Crystal	Symmetry	Theory	Cell volume per atom [A^3/atom]
ordered Rb0.375K0.625Br	No. 166	r2SCAN+rVV10	36.9
CdO4Rb2Zn2	No. 12	r2SCAN meta-GGA	16.1
CrNaPo2	No. 164	r2SCAN+rVV10	28.4
AuCa2Si3	No. 69	r2SCAN meta-GGA	21.2
Cl8In3Na3V	No. 166	r2SCAN+U+rVV10	26.7
Ca2Cu3In	Fmmm	r2SCAN meta-GGA	21.6
Ba2CsI8Np	No. 10	r2SCAN+U	54.3
Cl8Li2Pu	No. 12	r2SCAN+rVV10	28.1